First-principles data

Calculations on TlCrBrCl2 (P4/mmm) with r2SCAN+U+rVV10 yield an average Tl Bader charge of 0.77 e, an average Cr Bader charge of 1.35 e, an average Br Bader charge of -0.66 e and an average Cl Bader charge of -0.73 e.
With r2SCAN, we obtain for Rh3IrB3 (R-3) an average Rh Bader charge of -0.07 e, an average Ir Bader charge of -0.37 e and an average B Bader charge of 0.19 e.
With r2SCAN+U+rVV10, we obtain for Cr(NH3)2HP2O7·3H2O (P-1) an average N Bader charge of -1.20 e, an average H Bader charge of 0.56 e, an average Cr Bader charge of 1.91 e, an average P Bader charge of 3.87 e and an average O Bader charge of -1.45 e.
With r2SCAN+rVV10, we obtain for TlHg3Cl7 (C2/m) an average Tl Bader charge of 0.78 e, an average Hg Bader charge of 0.91 e and an average Cl Bader charge of -0.50 e.
Calculations on Cu2SiO3 (Imm2) with r2SCAN yield an average Cu Bader charge of 0.65 e, an average Si Bader charge of 3.31 e and an average O Bader charge of -1.54 e.
With r2SCAN, we obtain for SrMgAgGa2 (Imm2) an average Sr Bader charge of 1.37 e, an average Mg Bader charge of 1.45 e, an average Ag Bader charge of -1.21 e and an average Ga Bader charge of -0.81 e.
Calculations on IrPd3B2 (C2/m) with r2SCAN yield an average Ir Bader charge of -0.44 e, an average Pd Bader charge of -0.06 e and an average B Bader charge of 0.31 e.
Calculations on Ta8W2Ru (C2/m) with r2SCAN yield an average Ta Bader charge of 0.39 e, an average W Bader charge of -0.85 e and an average Ru Bader charge of -1.42 e.